Calculated properties

Formula; Symmetry; Case; Functional; Remark; Substitution energy [eV]
Sc₃Ir₂Ga₃; P31m; point defect La_Sc, 1 out of 9; HSE06; -; 0.22
FePd₅Sb; P4/mmm; point defect Os_Fe, 1 out of 4; mBEEF; doubtful: it includes the strain energy of another functional's geometry; 2.72
Au7CuIn2Sb2; Fmmm; Ag substituting for Au (6-fold site), 1 in 14; PET-MAD-S 1.6 (machine-learned potential); -; 0.63
MoAl₄; P1; point defect Cd_Al (site 2 of 7), 1 out of 24; PET-OMat-S (machine-learned potential); -; 1.44
GeBiTe₃; P1̄; point defect Ga_Ge, 1 out of 6; LDA; doubtful: it includes the strain energy of another functional's geometry; -0.32
MoSCl₃; P1̄; point defect P_S, 1 out of 8; rVV10; -; 0.51
In₆N₄PAs; P3m1; point defect O_N (site 3 of 4), 1 out of 12; PBEsol; -; -2.22
SnGe₂; I4̄m2; point defect Sb_Ge (next to 4 Sn), 1 out of 20; r²SCAN+SOC; doubtful: it includes the strain energy of another functional's geometry; 0.48
B₄NP₂As; Cm; point defect Si_B (next to 3 As and 1 P), 1 out of 16; r²SCAN+SOC; -; 3.12
InGaZnO₄; R3m; point defect Re_Zn, 1 out of 4; LDA; doubtful: it includes the strain energy of another functional's geometry; 5.13
AgCu2TiS4; I-42m; Se substituting for S, 1 in 16; LDA; doubtful: it includes the strain energy of another functional's geometry; 0.54
Ta₅V₅Ge₆; Amm2; point defect Ga_Ge (site 2 of 4), 1 out of 12; HSE06; doubtful: it includes the strain energy of another functional's geometry; 0.24